Simulation summary

a-Si0.7B0.3O1.35N0.34/GaAs stack / r2SCAN (remark: a learned potential made the glass; this method failed its lab check) / density of the insulating layer: 2.200 g cm⁻³ / high-frequency dielectric constant of the insulator: 2.382